DFT results

- diamond cubic elemental silicon, carbon–nitrogen defect pair (C_i–N_i), charge 0, spin 1/2, about Cs symmetry, nucleus: Si with 4 Si at 2.32 to 2.36 Å, 3.42 Å from the atom with the most spin, mean of 2 alike: HSE06 (remark: the isotropic part lacks core polarization) isotropic part of the ²⁹Si hyperfine tensor -32.2 MHz, A_dip(²⁹Si) (A∥ = A_iso + 2A_dip) -4.77 MHz
- 4H-carborundum [No. 186], nickel atom occupying a silicon lattice site, 4H polytype, charge -2, spin 1, on the hexagonal site of Si, about C3v symmetry, nucleus: Si with 4 C at 1.81 to 1.91 Å, 3.05 Å from the atom with the most spin, mean of 3 alike: DD-PBE0 on HSE06 geometries (remark: the isotropic part lacks core polarization) isotropic part of the ²⁹Si hyperfine tensor -7.97 MHz, A_dip(²⁹Si) (A∥ = A_iso + 2A_dip) -0.81 MHz